Simulation summary

K<sub>3</sub>Rb<sub>2</sub>S<sub>6</sub>U in C2/m | r2SCAN+rVV10 | magnitude of the spin contribution to the uranium magnetic moment in the presence of SOC: 0.17 Bohr magnetons | magnitude of the spin contribution to the sulfur magnetic moment in the presence of SOC: 0.14 Bohr magnetons | total spin mag. moment incl. SO coupling: 1.00 μB per formula unit
Cu<sub>2</sub>Gd<sub>2</sub>O<sub>2</sub>SeTe in P4mm | r²SCAN | magnitude of the spin contribution to the gadolinium magnetic moment in the presence of SOC: 6.82 Bohr magnetons
CsF<sub>6</sub>MoSn in Imma | r2SCAN+U | magnitude of the spin contribution to the molybdenum magnetic moment in the presence of SOC: 1.72 Bohr magnetons
BiNSnY<sub>4</sub> in Cmcm | r2SCAN+rVV10 | magnitude of the spin contribution to the yttrium magnetic moment in the presence of SOC: 0.13 Bohr magnetons | total spin mag. moment incl. SO coupling: 1.57 μB per formula unit
C<sub>16</sub>H<sub>16</sub>Np in P2<sub>1</sub>/c | r2SCAN+rVV10 | magnitude of the spin contribution to the neptunium magnetic moment in the presence of SOC: 2.87 Bohr magnetons | total spin mag. moment incl. SO coupling: 2.88 μB per formula unit
Cs2Np2Se5 in Cmce | r2SCAN+rVV10 | magnitude of the spin contribution to the neptunium magnetic moment in the presence of SOC: 2.94 Bohr magnetons | magnitude of the spin contribution to the selenium magnetic moment in the presence of SOC: 0.10 Bohr magnetons | total spin mag. moment incl. SO coupling: 5.77 μB per formula unit
BiCaLa in I4/mmm | r2SCAN+rVV10 | magnitude of the spin contribution to the lanthanum magnetic moment in the presence of SOC: 0.26 Bohr magnetons | total spin mag. moment incl. SO coupling: 0.47 μB per formula unit
CoPuRbS<sub>3</sub> in Cmcm | r²SCAN | magnitude of the spin contribution to the cobalt magnetic moment in the presence of SOC: 2.14 Bohr magnetons | magnitude of the spin contribution to the plutonium magnetic moment in the presence of SOC: 4.16 Bohr magnetons